DFT results

matlockite (PbClF) (space group P4/nmm), electrons by r²SCAN with spin–orbit coupling → S at carrier concentration 1e+18 cm⁻³ and T = 300 K -412 μV/K, S at carrier concentration 1e+19 cm⁻³ and T = 300 K -221 μV/K, S at carrier concentration 1e+20 cm⁻³ and T = 300 K -73 μV/K, S at carrier concentration 1e+21 cm⁻³ and T = 300 K -63 μV/K
C5H7O2Tl (space group Iba2), electrons by HSE06 with spin–orbit coupling → S at carrier concentration 1e+18 cm⁻³ and T = 300 K -580 μV/K, S at carrier concentration 1e+19 cm⁻³ and T = 300 K -382 μV/K, S at carrier concentration 1e+20 cm⁻³ and T = 300 K -187 μV/K, S at carrier concentration 1e+21 cm⁻³ and T = 300 K -69 μV/K
BaSbO(BO3) (space group Pnma), hole-type charge carriers by HSE06 with spin–orbit coupling → S at carrier concentration 1e+18 cm⁻³ and T = 300 K 745 μV/K, S at carrier concentration 1e+19 cm⁻³ and T = 300 K 546 μV/K, S at carrier concentration 1e+20 cm⁻³ and T = 300 K 347 μV/K, S at carrier concentration 1e+21 cm⁻³ and T = 300 K 145 μV/K
La4O4Se3 (space group Amm2), electrons by HSE06 with spin–orbit coupling → S at carrier concentration 1e+18 cm⁻³ and T = 300 K -461 μV/K, S at carrier concentration 1e+19 cm⁻³ and T = 300 K -269 μV/K, S at carrier concentration 1e+20 cm⁻³ and T = 300 K -119 μV/K, S at carrier concentration 1e+21 cm⁻³ and T = 300 K -40 μV/K
Ba3SrMg4F16 (space group Cm), electron transport by r²SCAN with spin–orbit coupling → S at carrier concentration 1e+18 cm⁻³ and T = 300 K -418 μV/K, S at carrier concentration 1e+19 cm⁻³ and T = 300 K -226 μV/K, S at carrier concentration 1e+20 cm⁻³ and T = 300 K -74 μV/K
BiCuSCl2 (space group Cmcm), holes by r²SCAN with spin–orbit coupling (remark: The undoped crystal's own electrons and holes change the coefficient by 10 μV/K or more up to 10¹⁹ per cm³ at 600 K and up to 10²⁰ at 900 K, and the second set's often at heavier doping and lower temperature too. Those values, of which some even have their sign reversed, hang on the gap, and on giving electrons and holes the same relaxation time. r2SCAN usually makes a gap too narrow. HSE06 gives these bands a gap of 1.26 eV) → S at carrier concentration 1e+18 cm⁻³ and T = 300 K 670 μV/K, S at carrier concentration 1e+19 cm⁻³ and T = 300 K 473 μV/K, S at carrier concentration 1e+20 cm⁻³ and T = 300 K 280 μV/K, S at carrier concentration 1e+21 cm⁻³ and T = 300 K 113 μV/K
Mg3HfTi2N6 (space group C2/m), hole-type charge carriers by r²SCAN with spin–orbit coupling (remark: The undoped crystal's own electrons and holes change the coefficient by 10 μV/K or more up to 10¹⁹ per cm³ at 900 K, and the second set's often at heavier doping and lower temperature too. Those values hang on the gap, and on giving electrons and holes the same relaxation time. r2SCAN usually makes a gap too narrow. HSE06 gives these bands a gap of 1.49 eV) → S at carrier concentration 1e+18 cm⁻³ and T = 300 K 492 μV/K, S at carrier concentration 1e+19 cm⁻³ and T = 300 K 300 μV/K, S at carrier concentration 1e+20 cm⁻³ and T = 300 K 136 μV/K, S at carrier concentration 1e+21 cm⁻³ and T = 300 K 68 μV/K
Ba3BiN (space group P6_3/mmc), hole-type charge carriers by HSE06 with spin–orbit coupling → S at carrier concentration 1e+18 cm⁻³ and T = 300 K 367 μV/K, S at carrier concentration 1e+19 cm⁻³ and T = 300 K 182 μV/K, S at carrier concentration 1e+20 cm⁻³ and T = 300 K 59 μV/K, S at carrier concentration 1e+21 cm⁻³ and T = 300 K 25 μV/K
Ag3VS4 (space group Pmn2_1), electron transport by HSE06 with spin–orbit coupling → S at carrier concentration 1e+18 cm⁻³ and T = 300 K -702 μV/K, S at carrier concentration 1e+19 cm⁻³ and T = 300 K -503 μV/K, S at carrier concentration 1e+20 cm⁻³ and T = 300 K -307 μV/K, S at carrier concentration 1e+21 cm⁻³ and T = 300 K -119 μV/K
chalcopyrite CuBSe2, electron transport by r²SCAN with spin–orbit coupling → S at carrier concentration 1e+18 cm⁻³ and T = 300 K -394 μV/K, S at carrier concentration 1e+19 cm⁻³ and T = 300 K -206 μV/K, S at carrier concentration 1e+20 cm⁻³ and T = 300 K -92 μV/K, S at carrier concentration 1e+21 cm⁻³ and T = 300 K -42 μV/K
Ca2BN2Cl (space group Pnma), electrons by HSE06 with spin–orbit coupling → S at carrier concentration 1e+18 cm⁻³ and T = 300 K -386 μV/K, S at carrier concentration 1e+19 cm⁻³ and T = 300 K -197 μV/K, S at carrier concentration 1e+20 cm⁻³ and T = 300 K -61 μV/K
Mg2CdO3 (space group P-3m1), electron transport by r²SCAN with spin–orbit coupling → S at carrier concentration 1e+18 cm⁻³ and T = 300 K -350 μV/K, S at carrier concentration 1e+19 cm⁻³ and T = 300 K -166 μV/K, S at carrier concentration 1e+20 cm⁻³ and T = 300 K -47 μV/K